Computed values

crystal & theory & remark & electron barrier [eV] & hole barrier [eV] \\
\hline
tetragonal Sn(100) contact to tetragonal Ca₄Sb₂O(001) & r2SCAN+rVV10 with HSE06 band edges & this method failed a lab check: a barrier's change between two metals on one substrate & 0.786 & 0.579 \\